Calculated properties

When a Ga atom (bonded to 5 O at 1.93 to 1.95 Å) in a-In-Ga-O (cation ratio In:Ga = 1:5) (defect-free, quenched sample 4) is calculated with DFT-r2SCAN (remark: such values missed their lab check; a learned potential made the glass), the ⁷¹Ga QCC (C_Q) is 22.5 MHz and the electric-field-gradient (EFG) asymmetry η is 0.22.

When a Ga atom (bonded to 4 O; 3.50 Å from the defect) at interstitial H (charge -1; as a hydroxyl; nearest metals Ga at 2.4 Å, Ga at 2.4 Å, Ga at 2.9 Å, Ga at 3.3 Å and Ga at 3.4 Å) in Ga2O3 in the amorphous state is calculated with HSE06 on r²SCAN geometries (remark: such values missed their lab check; a learned potential made the glass; metals trap two of the electrons; includes a lasting rearrangement of the glass), the ⁷¹Ga QCC (C_Q) is -14.5 MHz.